Simulation summary

Formula & Symmetry & Theory & Remark & top zone-centre optical mode [1/cm] \\
\hline
CdZn$_{4}$Se$_{4}$Te & R3m & GGA-PBEsol & without LO-TO splitting & 229 \\